DFT results

With DD-r2SCANH, we obtain for SnPbBa2Se3S [Pm] a calculated Eg (direct) of 2.135 eV.
With HSE12s, we obtain for Au2LiSbS4 [I-4] (on the lattice of LiAg2SbS4) a calculated Eg (direct) of 1.023 eV.
Calculations on In2GaAlAs4 [Amm2] with GGA-PBEsol yield an E_f of -0.27 eV atom⁻¹.
With r2SCAN+D3(BJ), we obtain for OsOI2 [Immm] a lowest q = 0 optical phonon frequency ν_opt (minus sign if imaginary) of 62.96 cm-1.
With GGA-PBEsol, we obtain for ThCdNAs [R-3m] a bulk modulus B0 of 98 GPa.
With SevenNet-l3i5 (machine-learned potential), we obtain for SnTiBa2O6 [Fm-3m] a highest Gamma-point phonon wavenumber of the calculated cell of 726.8 cm-1.
With GGA-PBEsol, we obtain for TaSbO5 [P4/n] an E_f of -1.98 eV atom⁻¹.
Calculations on Al4N2AsSb [Pmm2] with GGA-PBEsol yield a bulk modulus B0 of 99 GPa.